Formula	Space group	System	Method	Remark	Result
ZnAl₂O₄ spinel	-	+3% biaxial strain in the (001) plane	revPBE	doubtful	hole mass (harmonic mean over directions) 0.946 m_e
In₂GaSe₃	No. 12	-	PBE+D3(BJ)	-	hole mass (harmonic mean over directions) 0.248 m_e
Al₃B₂P₂As₃	No. 160	-	DFT (PBE)	-	hole mass (harmonic mean over directions) 0.286 m_e
beta-Si₃N₄	No. 176	-0.75% biaxial strain in the (10-10) plane	DFT (PBEsol)	-	hole mass (harmonic mean over directions) 1.019 m_e; energy relative to the unstrained cell 1.820 meV/atom; mean in-plane stress, positive in tension -3.608 GPa